Q: What does PBEsol give for ordered Cd0.5Zn0.5Ga3 (space group #123)?
A: The minimum optical phonon frequency ω_min at the Γ point (imaginary modes negative) is 28.17 1/cm.

Task: estimate the PBEsol result for InAlBSb3 (space group #8).
Answer: minimum optical phonon frequency ω_min at the Γ point (imaginary modes negative) 41.33 1/cm

Task: estimate the r²SCAN result for YSc2AlN4 (space group #166) (-1.6% isotropic strain within the (10-10) plane).
Answer: minimum optical phonon frequency ω_min at the Γ point (imaginary modes negative) 139.5 1/cm

Task: estimate the PBEsol result for rock-salt CdS (space group Fm-3m) (+3% uniaxial strain along [001]).
Answer: minimum optical phonon frequency ω_min at the Γ point (imaginary modes negative) 67.00 1/cm